Simulation summary

Pb6SSe4Te in P1, neutral S-on-Pb antisite (next to 6 Se), 36-atom cell by SOGGA11 (remark: doubtful: the moment doesn't fit the electron count, so bands are partly filled on this k-mesh) => theoretical maximum gap around the Fermi energy 0.315 eV, theoretical highest occupied to lowest unoccupied eigenvalue gap 0.000 eV
GaAl4BN6 in P3, neutral B vacancy, 72-atom cell by HSE06 => theoretical maximum gap around the Fermi energy 2.742 eV, theoretical highest occupied to lowest unoccupied eigenvalue gap 1.486 eV, net magnetic moment of the simulation cell (spin only) 3 μB, maximum local spin moment 0.565 μB